Formula  Space group  Case  Theory  Remark  Result  lab value
BiSb  R3m  (11-20) surface, 4.4 Å film  DFT-PBEsol  -  EA 4.1 eV  -
(010)-oriented α-HGaO2 surface  #62  7.4-Å-thick slab  DFT-PBE  doubtful: it includes the strain energy of another functional's geometry  specific surface energy 1.2 J/m²  -
TiMoP2  Imm2  -  SevenNet-l3i5 (machine-learned potential)  -  B0 165 GPa  -
B2 NiMn  Pm-3m  (110) surface, 6.1 Å film  DFT-PBE  -  theoretical band-gap energy 0.0 eV  bulk NiMn (L1_0, P4/mmm): band gap 0 eV (a metal, no gap)
GeSb2Te4  #166  Sn atom occupying a Sb lattice site, 1 out of 8  AM05  -  electronic density of states near the Fermi level (within about 0.4 eV) 0.412 states/eV per atom  -
(100)-oriented intermetallic AgCu2AuSn2 surface  #107  4.2-Å-thick slab  PBE+D3  -  work function 4.2 eV  -
(11-20)-oriented CuGaOS surface  #156  3.5-Å-thick slab  revPBE  -  ionization energy 5.3 eV  -
(010)-oriented TiGeSi surface  #43  8.6-Å-thick slab  DFT-PBEsol  -  electronic density of states near the Fermi level (within about 0.2 eV) 0.897 states/eV per atom  -
NaLiAl2Se4  C2221  (110) surface, 13.2 Å film  r²SCAN+rVV10  -  ionization energy 5.7 eV  -
ruthenium nickel silicide RuNiSi2  #4  (001)-oriented surface, 9.1-Å-thick slab  PET-OMat-S (machine-learned potential)  -  specific surface energy 1.8 J/m²  -
NbSSe  #160  -  r²SCAN+rVV10  -  ΔHf -1.1 eV atom⁻¹  -
NiAl  R-3m  Cu substituting for Ni, under +1.6% of biaxial strain in the (0001) plane ({111} on the underlying cubic axes), 1 in 16  MACE-MPA-0 (machine-learned potential)  -  substitution energy 0.6 eV  -
(100)-oriented Si2CGe surface  #31  8.4-Å-thick slab  DFT-PBE  -  ⟨dNN⟩ 2.003 Å; film thickness t from the outermost nuclear positions 8.174 Å; minimum nearest-neighbour distance 1.788 Å  -
W3MoS5Se3  Cm  As substituting for Se (site 1 of 3), 1 in 6  PBE+D3(BJ)  -  unit cell dimension a 24.99 Å; unit-cell parameter b 3.209 Å; c-axis lattice parameter 5.554 Å; doped-site bond distance d_avg, averaged over the 3 nearest neighbours 2.542 Å; change in cell volume per atom -0.933 %  -
Ru  #225  -  DFT-PBE  -  electronic density of states near the Fermi level (within about 0.2 eV) 1.113 states/eV per atom; mean Fermi velocity ⟨vF⟩ 6.670 10⁵ m/s  -
Ga4Al4P3As5  #6  Sn atom occupying a Ga lattice site (site 4 of 4), 1 out of 8  DFT-PBEsol  -  substitution energy 1.3 eV  -